DFT results

the RPA on a reaction (on r2SCAN's orbitals) run on ZnSnSbP (I212121), reaction: release_Zn finished: RPA energy change ΔE on decomposition yielding solid Zn = -0.09 eV per Zn atom